Calculated properties

- trigonal MoTaNb2C2 (P3m1): r²SCAN calculated E_gap 0.00 eV
- tetragonal Zr4PtCu (P4/mmm): HISS calculated E_gap 0.00 eV
- hexagonal NbCuB (P-62m): r²SCAN calculated E_gap 0.00 eV
- orthorhombic PbSiO4 (Cmmm): rMS-RPBEl calculated E_gap 0.00 eV